formula, system, theory, Ru-C distance in the transition state (breaking bond) [Å], magnitude of the transition state's imaginary frequency (rigid slab) [cm-1], net Bader charge on the adsorbate in the transition state [e], zero-point correction to the forward barrier [eV]
RuCl₂(CO)₃* dissociation to RuCl₂(CO)₂* + CO* on CO-precovered Ru(0001) (7.9 CO nm⁻²), 1.02 nm² cell, rev-vdW-DF2, 2.58, 139, -1.18, -0.06